formula, system, functional, remark, heat of reaction ΔH at 298 K [kJ mol⁻¹], ΔGr at 1 bar and 100 °C [kJ mol⁻¹], ΔGr at 1 bar and 200 °C [kJ mol⁻¹], ΔGr at 1 bar and 300 °C [kJ mol⁻¹], ΔGr at 1 bar and 400 °C [kJ mol⁻¹]
gas-phase reaction Ru(C2H5)Cp(CO)2 + Si(OH)(NH2)3 → Ru(OSi(NH2)3)(C2H5)(CO)2 + CpH, second reactant: a molecular model of a silanol on nitride; surface modeled: silicon nitride, ωB97M-V//ωB97X-D3(BJ), "not checked against measurements; the new group bends back onto the metal, which a surface may not allow", 100.0, 106.6, 109.1, 111.8, 114.7